DFT results

Formula, Space group, Case, Functional, Result
hexagonal LiSnN, "P6₃mc, #186", -, DFT-LDA, calculated E_gap 0.90 eV
trigonal SnSi₆C, "P3m1, #156", at 15 GPa, r2SCAN meta-GGA, V/N 16.9 Å^3/atom
cubic HfHgCu₄, "F4̄3m, #216", -, DFT (PBEsol), longitudinal sound speed in the polycrystalline material 4.553 km s⁻¹; transverse acoustic velocity v_T in polycrystalline form 2.466 km s⁻¹; elastic Debye temperature θ_D 341.1 K
Hg2Zn3S5, R3m, +2% uniaxial strain along [11-20], HSE06 hybrid DFT, a-axis length 3.956 Å; cell parameter along the c axis 48.92 Å; crystal density 5.614 g/cm3; mean nearest-neighbour (NN) spacing 2.389 Å; distance from sulfur to the closest atom in its first coordination shell 2.336 Å; largest S–ligand distance in the first coordination shell 2.532 Å
Ti3Si4C7, R3m, +2% biaxial strain in the (10-10) plane, DFT (PBEsol), energy relative to the unstrained structure 11.53 meV per atom; avg. in-plane stress (+ = tension) 7.918 GPa
orthorhombic B₂S₃, "Cmc2₁, #36", -, HSE06 hybrid DFT, calculated min. direct gap 3.132 eV
rhombohedral Ca₂CuZn, "R3m, #160", -, rVV10, second-order elastic constant C13 17.07 GPa; second-order elastic constant C33 30.79 GPa; second-order elastic constant C44 10.78 GPa; ν_H 0.331
rhombohedral TeSeO₆, "R3̄, #148", -, PET-MAD-S 1.6 (machine-learned potential), V/N 10.4 Å^3/atom